DFT results

At the rev-vdW-DF2 level, C₂H₅* on CH₂CHCHCH₂-precovered Mo(110), 1.8 CH₂CHCHCH₂ nm⁻² (slab area 1.12 × 10⁻¹⁴ cm² per cell) (remark: the layer has a lower arrangement that the search missed) shows a shortest C-Mo distance (adsorbate C, surface Mo) of 2.27 angstrom, a shortest H-Mo distance (adsorbate H, surface Mo) of 2.08 angstrom, a maximum C-H bond length within the adsorbate of 1.15 angstrom and an intra-adsorbate C–C bond length of 1.52 angstrom.